Computed values

* GaIn4N6Sc [Pmm2]: DFT-r2SCAN conduction-band effective mass 0.14 m0
* LaSe2Tl [R-3m]: DFT-PBEsol formation energy per atom -1.39 eV per atom